O-precovered Ru(0001) (θ = 0.25 ML, hcp hollows, 2×2 structure), reaction MoO2Cl2 → MoO2Cl* + Cl* at a full inhibitor layer of butanethiol (bound by BuSH → C4H9S* + ½ H2; 5.7 per nm²), 1.76 nm² cell
functional: optB88-vdW//r2SCAN+rVV10
remark: not checked against measurements; from a constrained structure, not a true saddle; the inhibitors move aside, over an unknown barrier; the top may be a constrained point on the way into the layer
TS energy relative to separated reactants: 1.22 eV

amorphous HfO2 with 6.7 OH/nm², reaction O-H* + Hf(NMe2)4 → O-Hf(NMe2)3* + HNMe2 (Hf(NMe2)4 = tetrakis(dimethylamido)hafnium) at a full inhibitor layer of phenylphosphonic acid (bound by PhPO3H2 + OH* → PC6H5O3* + H* + H2O; 3.3 per nm²), 1.19 nm² cell
functional: optB88-vdW//r2SCAN+rVV10
remark: not checked against measurements; a lower path may exist; one patch of a glass that a learned potential made
TS energy relative to separated reactants: 1.35 eV
Ea from the adsorbed state: 2.64 eV
transition-state energy difference between the inhibited and uninhibited surfaces (inhibited − uninhibited, each at its best site): 3.37 eV

clean TiN(100), reaction [C3H7O]* + Ru(tmm)(CO)3 → [C3H7O]Ru(tmm)(CO)2* + CO (Ru(tmm)(CO)3 = tricarbonyl(trimethylenemethane)ruthenium) at a full inhibitor layer of isopropanol (bound by iPrOH → C3H7O* + ½ H2; 5.0 per nm²), 1.78 nm² cell
functional: optB88-vdW//r2SCAN+rVV10
remark: not checked against measurements; from a constrained structure, not a true saddle
TS energy relative to separated reactants: 5.54 eV
Ea from the adsorbed state: 6.11 eV

amorphous MoO3 with 4.1 OH per nm² (a model of molybdenum's native oxide), reaction [C4H9O3P]H* + MoCl5 → [C4H9O3P]MoCl4* + HCl at a full inhibitor layer of butylphosphonic acid (bound by BuPO3H2 + OH* → PC4H10O3* + H2O; 3.4 per nm²), 1.46 nm² cell
functional: optB88-vdW//r2SCAN+rVV10
remark: not checked against measurements; from a constrained structure, not a true saddle; one patch of a glass that a learned potential made; the products lie above the transition state
TS energy relative to separated reactants: -0.64 eV

amorphous SiO2 with 4.1 OH/nm², reaction O-H* + Si(NCO)4 → O-Si(NCO)3* + HNCO at a full inhibitor layer of (dimethylamino)trimethylsilane (bound by SiMe3(NMe2) + H* → SiC3H9* + C2H7N; 2.8 per nm²), less one molecule per cell,, 1.45 nm² cell
functional: r2SCAN+rVV10
remark: not checked against measurements; one patch of a glass that a learned potential made; the slab has a lower form
TS energy relative to separated reactants: 0.73 eV
Ea from the adsorbed state: 1.65 eV
transition-state energy difference between the inhibited and uninhibited surfaces (inhibited − uninhibited, each at its best site): 0.50 eV
reaction energy to the adsorbed products, relative to the separated reactants: -0.92 eV
reaction energy from the separated reactants to the separated products: -0.44 eV

bare W(110), reaction Ta(NtBu)(NMe2)3 → Ta(NtBu)(NMe2)2* + NMe2* (Ta(NtBu)(NMe2)3 = (tert-butylimido)tris(dimethylamido)tantalum) at a full inhibitor layer of aniline (bound by aniline → C6H6N* + ½ H2; 2.7 per nm²), 1.48 nm² cell
functional: r2SCAN+rVV10
remark: not checked against measurements; the inhibitors move aside, over an unknown barrier
TS energy relative to separated reactants: 0.43 eV
Ea from the adsorbed state: 1.45 eV
transition-state energy difference between the inhibited and uninhibited surfaces (inhibited − uninhibited, each at its best site): 4.76 eV
reaction energy to the adsorbed products, relative to the separated reactants: -0.49 eV

clean Cu(100) surface, reaction [C4H9S]* + Ru(tmm)(CO)3 → [C4H9S]Ru(tmm)(CO)2* + CO (Ru(tmm)(CO)3 = tricarbonyl(trimethylenemethane)ruthenium) at a full inhibitor layer of butanethiol (bound by BuSH → C4H9S* + ½ H2; 5.9 per nm²), 1.01 nm² cell
functional: rev-vdW-DF2//r2SCAN+rVV10
remark: not checked against measurements; from a constrained structure, not a true saddle
TS energy relative to separated reactants: 6.30 eV
Ea from the adsorbed state: 6.59 eV

amorphous Al2O3 with 7.2 OH/nm², reaction O-[C3H9Si]* + InCp → O-In* + [C3H9Si]C5H5 (InCp = (cyclopentadienyl)indium) at a full inhibitor layer of (dimethylamino)trimethylsilane (bound by SiMe3(NMe2) + H* → SiC3H9* + C2H7N; 2.7 per nm²), less one molecule per cell,, 1.11 nm² cell
functional: rev-vdW-DF2//r2SCAN+rVV10
remark: not checked against measurements; one patch of a glass that a learned potential made; the slab has a lower form
TS energy relative to separated reactants: 1.60 eV
Ea from the adsorbed state: 2.36 eV
reaction energy to the adsorbed products, relative to the separated reactants: 1.00 eV
reaction energy from the separated reactants to the separated products: 1.67 eV

disordered RuO2 layer on Ru(0001), with 3.8 OH per nm² (a model of ruthenium's native oxide), reaction O-H* + Mo(NtBu)2(NMe2)2 → O-Mo(NtBu)(NHtBu)(NMe2)2* (Mo(NtBu)2(NMe2)2 = bis(tert-butylimido)bis(dimethylamido)molybdenum), 1.57 nm² cell
functional: optB88-vdW//r2SCAN+rVV10
remark: r2SCAN+rVV10 missed its lab check on barriers; a structure isn't fully relaxed; its electronic state is in doubt; one patch of a glass that a learned potential made
TS energy relative to separated reactants: -2.26 eV

bare Pt(111), reaction Hf(NMe2)4 → C8H23HfN4* + H* (by C-H scission; Hf(NMe2)4 = tetrakis(dimethylamido)hafnium) at a full inhibitor layer of butylphosphonic acid (bound by BuPO3H2 → PC4H10O3* + ½ H2; 4.8 per nm²), less one molecule per cell,, 1.67 nm² cell
functional: optB88-vdW//r2SCAN+rVV10
remark: not checked against measurements; the reference layer relaxed to a lower form
TS energy relative to separated reactants: 0.65 eV
Ea from the adsorbed state: 2.17 eV
transition-state energy difference between the inhibited and uninhibited surfaces (inhibited − uninhibited, each at its best site): 3.56 eV

hydroxylated rutile SnO2(110) (4.7 terminal and 4.7 bridging OH per nm²), reaction O-[C3H9Si]* + HfCl4 → O-HfCl3* + [C3H9Si]Cl at a full inhibitor layer of (dimethylamino)trimethylsilane (bound by SiMe3(NMe2) + H* → SiC3H9* + C2H7N; 2.3 per nm²), less one molecule per cell,, 1.29 nm² cell
functional: rev-vdW-DF2//r2SCAN+rVV10
remark: not checked against measurements; from a constrained structure, not a true saddle; sensitive to the slab's thickness
TS energy relative to separated reactants: 1.13 eV
Ea from the adsorbed state: 2.50 eV

Si(100)-(2×1), with one Cl on each dimer atom, reaction RuO4 → RuO3* + O* (opening one of the surface's Si-Si bonds, with one of its O inserted into a bond of the surface), 1.18 nm² cell
functional: optB88-vdW//r2SCAN+rVV10
remark: r2SCAN+rVV10 missed its lab check on barriers; a higher saddle may lie on the way; a structure isn't fully relaxed
TS energy relative to separated reactants: -3.24 eV

bare Mo(110), reaction [C4H9S]* + Al(iBu)3 → iBu* + [C4H9S]Al(iBu)2 (Al(iBu)3 = triisobutylaluminium) at a full inhibitor layer of butanethiol (bound by BuSH → C4H9S* + ½ H2; 5.9 per nm²), less one molecule per cell,, 1.54 nm² cell
functional: rev-vdW-DF2//r2SCAN+rVV10
remark: not checked against measurements; a structure isn't fully relaxed; from a constrained structure, not a true saddle
TS energy relative to separated reactants: 3.88 eV
Ea from the adsorbed state: 4.52 eV

amorphous TiO2 (4.1 OH/nm²) after the reaction Mo(C6H6)2 → Mo(C6H6)* + C6H6, reaction Mo(C6H6)* + H2 → MoH(C6H6·H)*, 1.46 nm² cell
functional: r2SCAN+rVV10
remark: not checked against measurements; a lower path may exist; one patch of a glass that a learned potential made; the precursor's own reaction is doubtful; the reference surface relaxed to a lower form
TS energy relative to separated reactants: 0.22 eV

wurtzite CoO(0001) with 5.7 bridging OH per nm² (a model of native cobalt oxide), reaction Mo(C6H6)2 → Mo(C6H6)* + C6H6, 1.40 nm² cell
functional: rev-vdW-DF2//r2SCAN+rVV10
remark: r2SCAN+rVV10 missed its lab check on barriers; a lower path may exist; a structure isn't fully relaxed; this method nearly closes the oxide's gap
TS energy relative to separated reactants: 0.19 eV

amorphous Si3N4 with 4.3×10¹⁴ cm⁻² NH2 and 4.3×10¹⁴ cm⁻² NH, reaction N-H* + Ru(EtCp)2 → N-Ru(EtCp)* + EtCpH (Ru(EtCp)2 = bis(ethylcyclopentadienyl)ruthenium) at a full inhibitor layer of 1,2-ethanedithiol (bound by ethanedithiol + NH2* → C2H5S2* + NH3; 3.4 per nm²), less one molecule per cell,, 1.16 nm² cell
functional: ωB97M-V//r2SCAN+rVV10
remark: not checked against measurements; a lower path may exist; an unconfirmed saddle; its edge-sharing tetrahedra may be unusually reactive; one patch of a glass that a learned potential made; the reference layer relaxed to a lower form; the slab has a lower form
TS energy relative to separated reactants: 2.28 eV
Ea from the adsorbed state: 3.25 eV
transition-state energy difference between the inhibited and uninhibited surfaces (inhibited − uninhibited, each at its best site): 0.30 eV